1. ScSbS3 in P21/m, monoclinic, V_S⁰ defect, S-rich: r2SCAN+rVV10 E_f 2.28 eV
2. Al2Te2Se in Imm2, orthorhombic, V_Al⁰ defect, Al-rich: r2SCAN+rVV10 E_f 3.72 eV
3. BiRhTe in P213, cubic, V_Bi⁰ defect, Bi-rich: r2SCAN+rVV10 E_f 3.17 eV
4. β-thulium pyrosilicate, V_O⁰ defect, O-rich: r²SCAN E_f 5.99 eV
5. CaZn2P2 in P-3m1, trigonal, V_Zn⁰ defect, Zn-rich: r²SCAN E_f 1.86 eV
6. Hf4GaC3 in P63/mmc, hexagonal, V_Ga⁰ defect, Ga-rich: r²SCAN E_f 2.87 eV
7. GaAlSb2 in I-42d, tetragonal, V_Ga⁰ defect, Ga-rich: r2SCAN+rVV10 E_f 2.70 eV
8. Ti2GeSi in P21/m, monoclinic, V_Ti⁰ defect, Ti-rich: r²SCAN E_f 2.76 eV
9. Y2GeS in I41/amd, tetragonal, V_S⁰ defect, S-rich: r²SCAN E_f 5.13 eV
10. ZrTi2O6 in P1, triclinic, V_Ti⁰ defect, Ti-rich: r²SCAN E_f 13.47 eV
11. LiPr2Ir2 in Immm, neutral Pr vacancy, Pr-rich: r²SCAN E_f 3.13 eV
12. Zn4In2O7 in P63/mmc, hexagonal, V_O⁰ defect, O-rich: r²SCAN E_f 1.20 eV
13. defect chalcopyrite CdGa2Te4 in I-4, neutral Te vacancy, Te-rich: r2SCAN+rVV10 E_f 2.40 eV
14. BeGeN2 in Pna21, neutral N vacancy, N-rich: r²SCAN E_f 3.72 eV
15. tetragonal strontium tin oxide in I4/mcm, tetragonal, V_O⁰ defect, O-rich: r²SCAN E_f 4.62 eV
16. indium(II) selenide (InSe) in P-3m1, trigonal, V_Se⁰ defect, Se-rich: r2SCAN+rVV10 E_f 2.69 eV
17. Ba6YO7 in R-3, rhombohedral, V_O⁰ defect, O-rich: r2SCAN+rVV10 E_f 6.66 eV
18. Pb6Se5 in C2/m, neutral Pb vacancy, Pb-rich: r2SCAN+rVV10 E_f 0.22 eV
19. Tm3CrO6 in R-3, rhombohedral, V_O⁰ defect, O-rich: r2SCAN+U E_f 6.56 eV
20. pyrochlore lutetium stannate, V_Lu⁰ defect, Lu-rich: r²SCAN E_f 13.69 eV
21. MnSc3O6 in R-3, rhombohedral, V_O⁰ defect, O-rich: r²SCAN E_f 4.73 eV
22. Ag2ZnSiTeS3 in Cm, neutral Zn vacancy, Zn-rich: r2SCAN+rVV10 E_f 1.96 eV
23. Sr3MoN4 in Pbca, orthorhombic, V_N⁰ defect, N-rich: r²SCAN E_f 3.15 eV
24. Tl2Cu2GeTe4 in Fmm2, orthorhombic, V_Te⁰ defect, Te-rich: r²SCAN E_f 1.04 eV